A Cl atom (bonded to Al of the surface) of the adsorbed product of the step BCl3 → BCl2* + Cl* on clean α-Al2O3(0001) (adsorbed at an areal density of 0.73/nm²) was studied in PBEsol ΔSCF on r2SCAN+rVV10 geometries (remark: not checked against measurements; the product may have lower forms), where its Cl 2p3/2 XPS chemical shift referenced to the Cl atom bonded to B in the free BCl3 molecule equals -3.60 eV.
Within HSE06 ΔSCF on r2SCAN+rVV10 geometries, a Cl atom (in Cl3Ti; bonded to Ti, and to 2 Zr of the surface) of the adsorbed product of the step TiCl3* → TiCl2* + Cl* (earlier: TiCl4 dissociates at its bond to Cl) on pristine monoclinic ZrO2(-111) (adsorbed at an areal density of 0.75/nm²) (remark: not checked against measurements; the product may have lower forms) is found to have a Cl 2p3/2 XPS chemical shift referenced to the Cl atom bonded to Ti in the free TiCl4 molecule of -2.49 eV.
A Cl atom (in ClOV; bonded to V) of the adsorbed product of the step O-H* + O-VOCl2* → (O)2VOCl* + HCl (earlier: VOCl3 binds at O-H and loses Cl as HCl) on amorphous SiO2 surface with OH at an areal density of 4.1 nm⁻² (adsorbed at an areal density of 0.69/nm²) was studied in PBEsol ΔSCF on r2SCAN+rVV10 geometries (remark: not checked against measurements; one small patch, and a learned potential made the glass; the surface is metastable, as it has a lower form; the product may have lower forms), where its Cl 2p3/2 XPS chemical shift referenced to the Cl atom bonded to V in the free VOCl3 molecule equals -0.76 eV.